Simulation summary

HSE06 (partly with r2SCAN force constants) + Boltzmann transport (3- and 4-phonon and isotope scattering) gives c-silicon (T = 300 K, BTE-RTA) a ν at 10% cumulative κL of 0.93 THz, a ν at 50% cumulative κL of 2.8 THz and a ν at 90% cumulative κL of 6.6 THz.
PBEsol (partly with r2SCAN force constants) + T-matrix and Boltzmann transport predicts that substitutional ruthenium on the silicon site (Ru_Si) in 3C-silicon carbide (BTE-RTA at 300 K, neutral defect density of 1e20 cm^-3) (remark: the same calculation in r2SCAN missed its lab check; may not be converged in the phonon mesh; from a small supercell, whose images affect the defect strongly) has a ν at 50% cumulative κL of 2.9 THz and a phonon mean-free-path threshold below which 50% of heat conduction occurs of 410 nm.
HSE06 (partly with r2SCAN force constants) + T-matrix and Boltzmann transport gives Pd on C's site in C (Fd-3m) (charge +1, 1 unpaired electron, no free-carrier scattering, 1e20 defects/cm³, 300 K, relaxation-time approximation) (remark: the same calculation in r2SCAN missed its lab check on dopants that give free carriers; leaves out scattering by the defect's spin or reorientation; rough, as its spin state depends on the k-points) a ν at 50% cumulative κL of 13 THz and a phonon mean-free-path threshold below which 50% of heat conduction occurs of 120 nm.
r2SCAN + T-matrix and Boltzmann transport gives interstitial nickel (Ni_i) in zinc-blende aluminum arsenide (F-43m, #216) (BTE-RTA at 300 K, neutral defect density of 1e20 cm^-3) (remark: this method missed its lab check) a ν at 50% cumulative κL of 1.5 THz and a phonon mean-free-path threshold below which 50% of heat conduction occurs of 340 nm.
r2SCAN + Boltzmann transport (3- and 4-phonon and isotope scattering) predicts that rutile GeO2 (P42/mnm) (300 K, relaxation-time approximation) has a ν at 10% cumulative κL of 1.1 THz, a ν at 50% cumulative κL of 4.1 THz and a ν at 90% cumulative κL of 9.7 THz.
PBEsol (partly with r2SCAN force constants) + T-matrix and Boltzmann transport gives O on N's site in beta-Si3N4 (P63/m) (2c (on the threefold axis) N site, charge -1, no free-carrier scattering, 1e20 defects/cm³, 300 K, relaxation-time approximation) (remark: the same calculation in r2SCAN missed its lab check on dopants that give free carriers; the defect's scattering is probably a little low; this method makes the pure crystal's conductivity far too high) a ν at 50% cumulative κL of 3.4 THz and a phonon mean-free-path threshold below which 50% of heat conduction occurs of 300 nm.
HSE06 (partly with r2SCAN force constants) + T-matrix and Boltzmann transport predicts that substitutional platinum on the indium site (Pt_In) in c-indium(III) oxide (In site with S6 symmetry, charge state +1, free-carrier scattering neglected, defect concentration 1 × 10²⁰ cm⁻³, at 300 K, within the RTA) (remark: the same calculation in r2SCAN missed its lab check on dopants that give free carriers; the defect's scattering is probably a little low) has a ν at 50% cumulative κL of 1.5 THz and a phonon mean-free-path threshold below which 50% of heat conduction occurs of 120 nm.
r2SCAN + T-matrix and Boltzmann transport gives substitutional silver on the magnesium site (Ag_Mg) in periclase (magnesia) (BTE-RTA, T = 300 K, q = -1, n_def = 1e20 cm⁻³, carrier-phonon scattering not included) (remark: this method missed its lab check on dopants that give free carriers; the defect's scattering is probably a little low) a ν at 50% cumulative κL of 6.7 THz and a phonon mean-free-path threshold below which 50% of heat conduction occurs of 25 nm.
HSE06 (partly with r2SCAN force constants) + T-matrix and Boltzmann transport predicts that substitutional hydrogen on the phosphorus site (H_P) in zinc-blende boron phosphide (F-43m, #216) (1 x 10^20 uncharged defects per cm³ at 300 K, hydrogen relaxed away from the ideal site, within the RTA) (remark: the same calculation in r2SCAN missed its lab check; from a small supercell, whose images affect the defect strongly) has a ν at 50% cumulative κL of 2.9 THz and a phonon mean-free-path threshold below which 50% of heat conduction occurs of 800 nm.
HSE06 (partly with r2SCAN force constants) + T-matrix and Boltzmann transport predicts that interstitial H in ZnInGaO4 (R3m) (ordered model, charge +1, no free-carrier scattering, 1e20 defects/cm³, 300 K, relaxation-time approximation) (remark: the same calculation in r2SCAN missed its lab check on dopants that give free carriers; the defect's scattering is probably a little low; the real, disordered material conducts heat much less well; rough, as an atom is too loosely held to be harmonic) has a ν at 50% cumulative κL of 1.4 THz and a phonon mean-free-path threshold below which 50% of heat conduction occurs of 230 nm.
r2SCAN + T-matrix and Boltzmann transport gives interstitial Ni in AlSb (F-43m) (neutral, 1e20 defects/cm³, 300 K, relaxation-time approximation) (remark: this method missed its lab check) a ν at 50% cumulative κL of 1.1 THz and a phonon mean-free-path threshold below which 50% of heat conduction occurs of 490 nm.
HSE06 (partly with r2SCAN force constants) + T-matrix and Boltzmann transport predicts that substitutional selenium on the germanium site (Se_Ge) in zinc-blende Ge0.5Si0.5 (F-43m, #216) (ordered structure, +2 charge state, defect concentration 1×10²⁰ cm⁻³, 300 K, RTA, electron-phonon scattering neglected) (remark: the same calculation in r2SCAN missed its lab check on dopants that give free carriers; from a small supercell, whose images affect the defect strongly; the real, disordered material conducts heat much less well) has a ν at 50% cumulative κL of 1.9 THz and a phonon mean-free-path threshold below which 50% of heat conduction occurs of 870 nm.
HSE06 (partly with r2SCAN force constants) + T-matrix and Boltzmann transport predicts that Y on Al's site in zinc-blende AlP (F-43m) (neutral, 1e20 defects/cm³, 300 K, relaxation-time approximation) (remark: the same calculation in r2SCAN missed its lab check; from a small supercell, whose images affect the defect strongly) has a ν at 50% cumulative κL of 4.0 THz and a phonon mean-free-path threshold below which 50% of heat conduction occurs of 85 nm.
PBEsol (partly with r2SCAN force constants) + T-matrix and Boltzmann transport predicts that interstitial tantalum (Ta_i) in wurtzite aluminum nitride (BTE-RTA, T = 300 K, q = +5, n_def = 1e20 cm⁻³, carrier-phonon scattering not included) (remark: the same calculation in r2SCAN missed its lab check on dopants that give free carriers; the defect's scattering is probably a little low) has a ν at 50% cumulative κL of 4.2 THz and a phonon mean-free-path threshold below which 50% of heat conduction occurs of 72 nm.
PBEsol (partly with r2SCAN force constants) + T-matrix and Boltzmann transport gives Ca on In's site in zinc-blende InP (F-43m) (charge -1, no free-carrier scattering, 1e20 defects/cm³, 300 K, relaxation-time approximation) (remark: the same calculation in r2SCAN missed its lab check on dopants that give free carriers; the defect's scattering is probably a little low) a ν at 50% cumulative κL of 0.96 THz and a phonon mean-free-path threshold below which 50% of heat conduction occurs of 270 nm.
PBEsol (partly with r2SCAN force constants) + T-matrix and Boltzmann transport predicts that substitutional arsenic on the gallium site (As_Ga) in corundum-type gallium(III) oxide (BTE-RTA at 300 K, neutral defect density of 1e20 cm^-3) (remark: the same calculation in r2SCAN missed its lab check; may not be converged in the phonon mesh) has a ν at 50% cumulative κL of 2.4 THz and a phonon mean-free-path threshold below which 50% of heat conduction occurs of 62 nm.
PBEsol (partly with r2SCAN force constants) + T-matrix and Boltzmann transport gives the O vacancy in monoclinic zirconium dioxide (O site, CN = 4, q = +2, N_def = 1e20 cm^-3, T = 300 K, BTE-RTA, no phonon-carrier scattering) (remark: the same calculation in r2SCAN missed its lab check on dopants that give free carriers; the defect's scattering is probably a little low; the host's anharmonic force constants fit less well than usual; a lower structure may have been missed; this charge state may not be the stable one) a ν at 50% cumulative κL of 2.6 THz and a phonon mean-free-path threshold below which 50% of heat conduction occurs of 25 nm.
HSE06 (partly with r2SCAN force constants) + T-matrix and Boltzmann transport gives Fe on In's site in zinc-blende InAs (F-43m) (neutral, 5 unpaired electrons, 1e20 defects/cm³, 300 K, relaxation-time approximation) (remark: the same calculation in r2SCAN missed its lab check; leaves out scattering by the defect's spin or reorientation) a ν at 50% cumulative κL of 1.0 THz and a phonon mean-free-path threshold below which 50% of heat conduction occurs of 420 nm.
r2SCAN + T-matrix and Boltzmann transport gives interstitial boron (B_i) in wurtzite gallium(III) nitride (P6_3mc, #186) (BTE-RTA, T = 300 K, q = +3, n_def = 1e20 cm⁻³, carrier-phonon scattering not included) (remark: this method missed its lab check on dopants that give free carriers; the defect's scattering is probably a little low) a ν at 50% cumulative κL of 1.5 THz and a phonon mean-free-path threshold below which 50% of heat conduction occurs of 780 nm.
PBEsol (partly with r2SCAN force constants) + T-matrix and Boltzmann transport gives interstitial sodium (Na_i) in zinc-blende gallium(III) arsenide (F-43m, #216) (BTE-RTA, T = 300 K, q = +1, n_def = 1e20 cm⁻³, carrier-phonon scattering not included) (remark: the same calculation in r2SCAN missed its lab check on dopants that give free carriers; the defect's scattering is probably a little low) a ν at 50% cumulative κL of 1.4 THz and a phonon mean-free-path threshold below which 50% of heat conduction occurs of 280 nm.
HSE06 (partly with r2SCAN force constants) + T-matrix and Boltzmann transport gives substitutional germanium on the gallium site (Ge_Ga) in zinc-blende gallium(III) phosphide (BTE-RTA, T = 300 K, q = +1, n_def = 1e20 cm⁻³, carrier-phonon scattering not included) (remark: the same calculation in r2SCAN missed its lab check on dopants that give free carriers; the defect's scattering is probably a little low) a ν at 50% cumulative κL of 2.0 THz and a phonon mean-free-path threshold below which 50% of heat conduction occurs of 880 nm.
r2SCAN + T-matrix and Boltzmann transport gives substitutional phosphorus on the hafnium site (P_Hf) in monoclinic hafnia (1E20 defects/cm3 of charge +1, P relaxes away from the ideal site, no phonon scattering by carriers, single-mode RTA, 300 K) (remark: this method missed its lab check on dopants that give free carriers; the defect's scattering is probably a little low; the host's anharmonic force constants fit less well than usual) a ν at 50% cumulative κL of 2.1 THz and a phonon mean-free-path threshold below which 50% of heat conduction occurs of 25 nm.
r2SCAN + T-matrix and Boltzmann transport predicts that substitutional nitrogen on the oxygen site (N_O) in rutile stannic oxide (uncharged, spin moment 1 μB per defect, 1e20 defects per cm³, 300 K, single-mode relaxation time approximation) (remark: this method missed its lab check; leaves out scattering by the defect's spin or reorientation) has a ν at 50% cumulative κL of 3.0 THz and a phonon mean-free-path threshold below which 50% of heat conduction occurs of 78 nm.
HSE06 (partly with r2SCAN force constants) + T-matrix and Boltzmann transport gives substitutional phosphorus on the oxygen site (P_O) in alpha-aluminum oxide (uncharged, spin moment 1 μB per defect, 1e20 defects per cm³, 300 K, single-mode relaxation time approximation) (remark: the same calculation in r2SCAN missed its lab check; leaves out scattering by the defect's spin or reorientation) a ν at 50% cumulative κL of 3.9 THz and a phonon mean-free-path threshold below which 50% of heat conduction occurs of 51 nm.
PBEsol (partly with r2SCAN force constants) + T-matrix and Boltzmann transport gives Be on B's site in cubic BAs (F-43m) (charge -1, no free-carrier scattering, 1e20 defects/cm³, 300 K, relaxation-time approximation) (remark: the same calculation in r2SCAN missed its lab check on dopants that give free carriers) a ν at 50% cumulative κL of 4.1 THz and a phonon mean-free-path threshold below which 50% of heat conduction occurs of 330 nm.
r2SCAN + T-matrix and Boltzmann transport predicts that interstitial P in BN (F-43m) (charge +1, no free-carrier scattering, 1e20 defects/cm³, 300 K, relaxation-time approximation) (remark: this method missed its lab check on dopants that give free carriers; the defect's scattering is probably a little low) has a ν at 50% cumulative κL of 8.2 THz and a phonon mean-free-path threshold below which 50% of heat conduction occurs of 110 nm.